DFT results

Within r²SCAN+SOC, AgCu9 [Cmmm] (remark: doubtful: it includes the strain energy of another functional's geometry) is found to have a formation enthalpy of 0.0 eV atom⁻¹.

Cs4Mg2SnSi [Amm2] was studied in SCAN (remark: doubtful: it includes the strain energy of another functional's geometry), where its formation enthalpy equals -0.1 eV atom⁻¹.

Within MS1, MgYAuAg [F-43m] (remark: doubtful: it includes the strain energy of another functional's geometry) is found to have a formation enthalpy of -0.6 eV atom⁻¹.

MgZnSi2O6 [C2/c] was studied in r²SCAN+rVV10, where its formation enthalpy equals -2.8 eV atom⁻¹.

Within DFT-PBEsol, Sn4CdHgSe2Te4 [C2] is found to have a formation enthalpy of -0.3 eV atom⁻¹.

Within DFT-PBEsol, MgCu2SiSSe3 [Cm] is found to have a formation enthalpy of -0.6 eV atom⁻¹.

Sr4AsP3F4 [Cm] was studied in optB88-vdW (remark: doubtful: it includes the strain energy of another functional's geometry), where its formation enthalpy equals -2.6 eV atom⁻¹.

Within DFT-PBEsol, CaEuGeAs2 [Cm] is found to have a formation enthalpy of -0.9 eV atom⁻¹.

GeSb2Se2Te2 [R-3m] was studied in MACE-MPA-0 (machine-learned potential), where its formation enthalpy equals -0.1 eV atom⁻¹.

Within SevenNet-l3i5 (machine-learned potential), Ti3TaNb [C2/m] is found to have a formation enthalpy of 0.0 eV atom⁻¹.

Within rVV10, Hf4Ta4Te3Se [I4mm] is found to have a formation enthalpy of -0.5 eV atom⁻¹.

Within OFR2, B2 VRu (remark: doubtful: it includes the strain energy of another functional's geometry) is found to have a formation enthalpy of -0.2 eV atom⁻¹.